{"compound": "WI3_ads → WI2_ads + I_ads on silicon-terminated tetragonal WSi2(112)", "method": "optB88-vdW//rev-vdW-DF2", "remark": "this method puts whole depositions too far uphill", "reaction energy with each species adsorbed separately [eV]": -0.19}
{"compound": "hydroxylated monoclinic HfO2(-111), with 2.3 terminal OH and 2.3 bridging OH per nm²", "system": "reaction O-H* + O-Hf(MeCp)2(OMe)* → (O)2Hf(MeCp)2* + MeOH (later ligand exchange; following O-H* + Hf(MeCp)2Me(OMe) → O-Hf(MeCp)2(OMe)* + CH4; the grafted Hf is bonded to one O of the surface), 1.31 nm² cell", "method": "rev-vdW-DF2//r2SCAN+rVV10", "remark": "not checked against measurements", "reaction energy to the separated products at the best site found [eV]": 1.50}
{"compound": "bare W(110)", "system": "reaction HfCp2Cl2 → Hf(C5H5)2Cl* + Cl* (HfCp2Cl2 = dichlorobis(cyclopentadienyl)hafnium) at a full inhibitor layer of butanethiol (bound by BuSH → C4H9* + S* + ½ H2; 2.7 per nm²), less one molecule per cell,, 1.48 nm² cell", "method": "r2SCAN+rVV10", "remark": "not checked against measurements; other bonds change too; the inhibitors move aside, over an unknown barrier", "E(adsorbed products) − E(separated reactants) [eV]": -1.14}
{"compound": "conversion of the ring species cyclo[CH2CH2CH2CH2CH2CH]* to cyclo[CH2CH2CH2CH2CHCH]* with release of H* onto Mo(111)", "method": "r2SCAN+rVV10//rev-vdW-DF2", "remark": "not checked against measurements", "reaction energy with each species adsorbed separately [eV]": -0.48}
{"compound": "amorphous MoO3 with 4.1 OH/nm² (model of the native oxide on Mo)", "system": "reaction butanal → C4H7O* + H* (as an enolate), 1.46 nm² cell", "method": "rev-vdW-DF2//r2SCAN+rVV10", "remark": "not checked against measurements; one patch of a glass that a learned potential made", "E(adsorbed products) − E(separated reactants) [eV]": -0.54}
{"compound": "CH2C(C)CH2* → CH2C(C)CH* + H* on Ru(10-15)", "method": "RPBE//rev-vdW-DF2", "remark": "not checked against measurements", "reaction energy with each species adsorbed separately [eV]": 0.62}
{"compound": "amorphous TiO2 surface with an OH density of 4.1 nm⁻²", "system": "reaction O-H* + Mo(PhEt)2 → O-Mo(PhEt)(PhEt·H)* (Mo(PhEt)2 = bis(ethylbenzene)molybdenum), 1.46 nm² cell", "method": "optB88-vdW//r2SCAN+rVV10", "remark": "not checked against measurements; a structure isn't fully relaxed; one patch of a glass that a learned potential made", "E(adsorbed products) − E(separated reactants) [eV]": -1.71}
{"compound": "dimerized Ge(100)-(2×1) surface saturated with one H atom per dimer atom", "system": "reaction Ge-H* + BuSH → Ge-SBu* + H2 (BuSH = butanethiol), 1.28 nm² cell", "method": "HSE06-D3(BJ)//r2SCAN+rVV10", "remark": "not checked against measurements", "E(adsorbed products) − E(separated reactants) [eV]": -0.83, "overall energy change of reaction from isolated reactants to isolated products [eV]": -0.76, "gaseous product desorption energy [eV]": 0.07}
{"compound": "the reaction CHCHCC* → CHCCC* + H* on Al-terminated Al3Ta(110)", "method": "r2SCAN+rVV10//rev-vdW-DF2", "remark": "not checked against measurements", "reaction energy with each species adsorbed separately [eV]": 1.34}
{"compound": "breakup of surface-bound CHNH into an adsorbed HCN fragment and one hydrogen adatom on the scandium/silicon-terminated (010) face of ScSi (c the shortest axis, b the longest)", "method": "RPBE//rev-vdW-DF2", "remark": "not checked against measurements", "reaction energy with each species adsorbed separately [eV]": -0.19}
{"compound": "amorphous SiO2 surface with an OH density of 4.1 nm⁻²", "system": "reaction W(CO)6 → W(CO)5* + CO, 1.45 nm² cell", "method": "ωB97M-V//r2SCAN+rVV10", "remark": "not checked against measurements; one patch of a glass that a learned potential made; the slab has a lower form", "E(adsorbed products) − E(separated reactants) [eV]": 0.06, "overall energy change of reaction from isolated reactants to isolated products [eV]": 0.17, "gaseous product desorption energy [eV]": 0.11}
{"compound": "reaction Ti(HN(CH3)2)(N(CH3)2)2Cp(NH)* → Ti(N(CH3)2)2Cp(NH)* + HN(CH3)2* on N/Ti-terminated TiN(100)", "method": "rev-vdW-DF2", "remark": "this method puts whole depositions too far uphill", "reaction energy with each species adsorbed separately [eV]": -0.56}
{"compound": "reaction Ti(N(CH3)2)2* + H* → Ti(N(CH3)2)* + HN(CH3)2* on Si-terminated C49-TiSi2(021) (axes a < c < b)", "method": "rev-vdW-DF2", "remark": "this method puts whole depositions too far uphill", "reaction energy with each species adsorbed separately [eV]": 0.21}
{"compound": "CH3CH* → CH3* + CH* on Si-terminated tetragonal MoSi2(112)", "method": "RPBE//rev-vdW-DF2", "remark": "not checked against measurements; the surface itself rearranges", "reaction energy with each species adsorbed separately [eV]": -0.78}
{"compound": "reaction Rh(Cp)* + H* → Rh* + CpH* on Si-terminated MnP-type RhSi(011) (axes b < a < c)", "method": "optB88-vdW//rev-vdW-DF2", "remark": "this method puts whole depositions too far uphill", "reaction energy with each species adsorbed separately [eV]": 0.74}
{"compound": "pristine Cu(111)", "system": "reaction AcOH → OAc* + H* (by O-H scission; AcOH = acetic acid), 0.88 nm² cell", "method": "optB88-vdW//r2SCAN+rVV10", "remark": "not checked against measurements", "E(adsorbed products) − E(separated reactants) [eV]": -0.79}